{"compound": "rutile SnO2", "space_group": "P4_2/mnm", "system": "antimony–zinc defect pair (Sb_Sn–Zn_Sn), charge +1, spin 1, about C1 symmetry, nucleus: Sn with 6 O at 2.03 to 2.08 Å, 4.68 Å from the atom with the most spin", "method": "r²SCAN on HSE06 geometries", "remark": "the isotropic part lacks core polarization", "isotropic ¹¹⁹Sn hyperfine coupling a [MHz]": 26.6, "axial ¹¹⁹Sn hyperfine coupling b (A∥ = a + 2b) [MHz]": 0.15}